[r2SCAN] tetragonal CaZn3In (space group #107), +2% equibiaxial strain in (100): DOS within ~0.2 eV of EF = 0.409 states/eV per atom, energy relative to the unstrained structure = 3.879 meV atom⁻¹, average in-plane normal stress (+ tensile, − compressive) = 1.526 GPa
[PBEsol+SOC] rhombohedral Pb2MnGa2O6 (space group #166), P = 5 GPa: largest single-site spin moment (m_max) = 3.904 μ_B, maximum on-site orbital magnetic moment (absolute value) = 0.015 μ_B
[PBEsol] tetragonal Mn3Fe3PtCo (space group #99) (remark: doubtful): formation energy per atom = -0.03 eV/atom
[HSE06] rhombohedral ordered Mg0.5Zn0.5Se (space group #160), +2.4% equibiaxial strain in (10-10): effective mass of electrons = 0.16 m_e